| compound | symmetry | system | method | remark | result |
|---|---|---|---|---|---|
| wurtzite GaN | P6_3mc, no. 186 | Cl(i), charge +1, no free-carrier scattering, averaged over directions | PBEsol (partly with r2SCAN force constants) + T-matrix and Boltzmann transport | the same calculation in r2SCAN missed its lab check on dopants that give free carriers; the defect's scattering is probably a little low | lattice thermal conductivity at 300 K (1e17 defects/cm³) 223 W/(m K); lattice thermal conductivity at 300 K (1e18 defects/cm³) 213 W/(m K); lattice thermal conductivity at 300 K (1e19 defects/cm³) 164 W/(m K); lattice thermal conductivity at 300 K (1e20 defects/cm³) 71.5 W/(m K); lattice thermal conductivity at 300 K (1e21 defects/cm³) 21.4 W/(m K) |
| MgO | Fm-3m | Sn on Mg's site, net spin 0 μB at charge +2 and 1 μB at charge +1 | DD-r2SCAN | one charge is never the lowest (negative U); from an extrapolated curve; such barriers missed their lab check, and real ones can be far lower | classical capture barrier from the configuration-coordinate curves (electron capture at charge +2) 0.21 eV |
| anatase TiO2(001) fluorinated with 4.7 terminal F nm⁻², with 4.7 O nm⁻² each exchanged for 2 F | - | 1.28 nm² cell | HSE06//r2SCAN+rVV10 | a rebuilt layer, which a real surface needn't reach | shift of the vacuum level from the unmodified surface (against the potential deep in the slab) 0.66 eV |
| reaction RuCl2(CO)3* → RuCl2(CO)2* + CO* on Ru/Si-terminated CsCl-type RuSi(110) precovered with 5.1 Cl per nm² | - | 0.97 nm² cell | harmonic transition-state theory on r2SCAN+rVV10//rev-vdW-DF2 | the same calculation in rev-vdW-DF2 missed its lab check on clean surfaces' barriers; the saddle has no imaginary mode on a rigid slab; the layer rearranges into a higher form than its reference, and a lower one may exist; may be too fast, as any rise to the separated fragments isn't counted | log10 of the reaction probability per collision from the gas (300 °C, if the layer doesn't block it) 0.0 |